Calculated properties

| compound | system | theory | remark | net Cu growth per cycle (300 °C) [atoms/nm²] | net Cu growth per cycle (400 °C) [atoms/nm²] |
|---|---|---|---|---|---|
| Cu(111) substrate under thermal ALD of Cu (Cu(dmap)2 dose, then O2, then H2) | doses: 10 Pa for 2 s then 100 Pa for 10 s then 100 Pa for 10 s, with 5 s purges, dmap: 1-dimethylamino-2-propoxide | a mean-field microkinetic model on optB88-vdW//rev-vdW-DF2 (worse than guessing on published processes) | this model missed its lab check; deposition by the precursor itself is probably false at low temperatures; the precursor already loosens a ligand as it lands; the model has no sink for the precursor's carbon, so any that stays limits growth; saturation is unsure, as dense layers rebuild the surface; unlimited, CVD-like growth from an endless supply of gas | 120000 | 120000 |